Q: What does r2SCAN give for the neutral Al vacancy (site 3 of 4) in trigonal CaMg3Al8 in P3m1, trigonal (36-atom cell)?
A: The electronic density of states near the Fermi level (within about 0.4 eV) is 0.418 states/eV per atom.

Q: What does r2SCAN give for a Cl dopant on a Se site (site 1 of 3) in monoclinic La6BiSe5 in C2/m, monoclinic (1 in 15)?
A: The electronic density of states near the Fermi level (within about 0.4 eV) is 0.579 states/eV per atom.

Task: estimate the LDA result for hexagonal niobium diselenide in P63/mmc, hexagonal.
Answer: electronic density of states near the Fermi level (within about 0.4 eV) 0.655 states/eV per atom

Q: What does r2SCAN+SOC give for N substituting for C in YRu2Zn2C in P4/mmm (1 in 4)?
A: The electronic density of states near the Fermi level (within about 0.4 eV) is 0.407 states/eV per atom.

Task: estimate the LDA result for the neutral Sb vacancy (next to 2 B) in monoclinic InB4Sb5 in Cm, monoclinic (30-atom cell).
Answer: electronic density of states near the Fermi level (within about 0.4 eV) 0.141 states/eV per atom

Task: estimate the AM05 result for hexagonal Pd2Ag7 in P-62m, hexagonal.
Answer: electronic density of states near the Fermi level (within about 0.4 eV) 0.308 states/eV per atom

Task: estimate the LDA result for a neutral S vacancy (site 4 of 5) in TiMo3S5Se3 in Cm (24-atom cell).
Answer: electronic density of states near the Fermi level (within about 0.4 eV) 0.401 states/eV per atom

Q: What does HSE12s give for a neutral H interstitial in Y2RuNiGa4 in Amm2 (32-atom cell)?
A: The electronic density of states near the Fermi level (within about 0.4 eV) is 0.463 states/eV per atom.

Q: What does HSE12s give for rhombohedral Ta3V3Si2 in R32, rhombohedral?
A: The electronic density of states near the Fermi level (within about 0.4 eV) is 0.925 states/eV per atom and the highest phonon frequency at q = 0 for the cell used in the calculation is 348.2 cm⁻¹.

Task: estimate the r2SCAN result for the neutral Ir vacancy in orthorhombic Sr2CaIr in Pnma, orthorhombic (32-atom cell).
Answer: electronic density of states near the Fermi level (within about 0.4 eV) 0.605 states/eV per atom

Task: estimate the r2SCAN result for tetragonal BaRhSbF in P4/nmm, tetragonal.
Answer: electronic density of states near the Fermi level (within about 0.4 eV) 0.439 states/eV per atom

Task: estimate the HSE06 result for orthorhombic MoRh2 in Pnma, orthorhombic.
Answer: electronic density of states near the Fermi level (within about 0.4 eV) 0.473 states/eV per atom

Task: estimate the HSE06 result for neutral Fe on the Nb site in tetragonal Nb2FeB2 in P4/mbm, tetragonal (30-atom cell).
Answer: electronic density of states near the Fermi level (within about 0.4 eV) 0.262 states/eV per atom, spin polarization near EF 3.20 %, total magnetization of the cell 17.88 μ_B and highest spin moment of any atom 3.214 μ_B

Task: estimate the r2SCAN result for a Sn dopant on a Ge site (site 2 of 5) in triclinic Ge5Si2C9 in P1, triclinic (1 in 15).
Answer: electronic density of states near the Fermi level (within about 0.4 eV) 0.146 states/eV per atom

Q: What does HSEsol give for a neutral Cu vacancy (next to 3 Au and 9 Cu) in AuCu5 in P-62m (36-atom cell)?
A: The electronic density of states near the Fermi level (within about 0.4 eV) is 0.229 states/eV per atom.

Task: estimate the HSE06 result for In substituting for Sn in Ag2HgSnSe2Te2 in Fmm2 (1 in 4).
Answer: electronic density of states near the Fermi level (within about 0.4 eV) 0.195 states/eV per atom